Calculated properties

When Hf3MoSi2 (space group Cmmm, No. 65) is calculated with DFT-HSE06 (remark: without LO-TO splitting), the top zone-centre optical mode is 339 cm-1.